Calculated properties

## rhombohedral LaScO3 (space group R32, no. 155)
PBEsol results
electron effective mass m*: 0.90 m_e

## cubic ordered Mg2Sn0.5Si0.5O4 (space group F-43m, no. 216)
PBEsol results
electron effective mass m*: 0.33 m_e

## tetragonal ordered CaZr0.5Ti0.5O3 (space group I4/m, no. 87)
optB86b-vdW results
remark: doubtful
electron effective mass m*: 0.97 m_e

## WS2 (space group P63/mmc), +1.2% uniaxial strain along [11-20]
PBE+D3(BJ) results
remark: doubtful
electron effective mass m*: 0.52 m_e